According to r²SCAN+rVV10, the band of the Si-O stretch of O bonded to Hf and Si (mixed with the Hf-O stretch of O bonded to Hf and Si; one mode per cell) at the reacting site before the step O-HfCl3* + Me2NNH2 → O-HfCl2(NHNMe2)* + HCl (earlier: HfCl4 binds at O-H and loses Cl as HCl) on α-cristobalite SiO2(101) with 4.9 single silanols per nm² (1.6 nm² cell) has a mean internuclear distance r of the bonds taking part in the stretch of 1.620 Å, a longitudinal interatomic force constant (Cartesian IFC) of the bond of 23.5 eV/Å² and a contrib. of named motion to band of 53 %.
According to GGA-PBEsol, the band of the antisymmetric W-F stretch of F bonded to W (mixed with the W-O stretch of OH bonded to Ga and W; the lower in wavenumber of 2 such; one mode per cell) at the reacting site before the step O-WF5* + H2O → O-WF4(OH)* + HF (earlier: WF6 binds at O-H and loses F as HF) on amorphous InGaZnO4 with 6.9 OH per nm² (1.2 nm² cell) (remark: one small patch, and a learned potential made the glass) has a mean internuclear distance r of the bonds taking part in the stretch of 1.914 Å.
At the rev-vdW-DF2 level, the band of the symmetric Ru-Si stretch of SiH bonded to three Ru (one mode per cell) at the reacting site after the step SiH3(NiPr2) → SiH3* + NiPr2* on pristine Ru(0001) (lateral cell size 1.0 nm²) (remark: the product may have lower forms) shows a mean internuclear distance r of the bonds taking part in the stretch of 2.348 Å.
At the rev-vdW-DF2 level, the band of the free N-H stretch of hydrogen-bonded NH2 bonded to Hf and Si (one mode per cell) at the reacting site after the step N-H* + Hf(NMe2)4 → N-Hf(NMe2)3* + HNMe2 on β-phase Si3N4 (10-10) surface with areal densities of 4.5 NH2/nm² and 4.5 NH/nm² (lateral cell size 1.3 nm²) (remark: the product may have lower forms) shows a mean internuclear distance r of the bonds taking part in the stretch of 1.029 Å.
According to rev-vdW-DF2, the band of the C-H stretch of CH bonded to two C and three Mo (the lower in wavenumber of 2 such; one mode per cell) at the reacting site after the step Pt(MeCp)Me3 → Pt(MeCp)Me2* + Me* on pristine Mo(110) (lateral cell size 1.1 nm²) (remark: other bonds also changed, which the equation doesn't show; the product may have lower forms) has a mean internuclear distance r of the bonds taking part in the stretch of 1.114 Å.
At the GGA-PBEsol level, the band of the O-H stretch of hydrogen-bonded OH bonded to two Hf (one mode per cell) at the reacting site before the step O-H* + SiMe3(NMe2) → O-SiMe3* + HNMe2 on a-HfO2 surface at a coverage of 6.7 OH/nm² (lateral cell size 1.2 nm²) (remark: one small patch, and a learned potential made the glass) shows a mean internuclear distance r of the bonds taking part in the stretch of 0.994 Å.
At the r²SCAN+rVV10 level, the band of the O-H stretch of OH bonded to Al (the lower in wavenumber of 2 such; one mode per cell) at the reacting site before the step O-H* + HfCl4 → O-HfCl3* + HCl on a-Al2O3 surface at a coverage of 7.2 OH/nm² (lateral cell size 1.1 nm²) (remark: one small patch, and a learned potential made the glass; other bonds also changed, which the equation doesn't show) shows a mean internuclear distance r of the bonds taking part in the stretch of 0.959 Å and a longitudinal interatomic force constant (Cartesian IFC) of the bond of 50.9 eV/Å².